- substitutionally Mo-doped Zn2SnO4 (P4122) (25% of Sn sites, 3.1×10²¹ cm⁻³), periodic charge-neutral doping, pristine r2SCAN lattice constants, SOC not included: TASK on r2SCAN geometries (remark: not checked against measurements) share of the conduction band edge on Mo 2.9 %, spin splitting of the conduction band edge (minority minus majority) 0.043 eV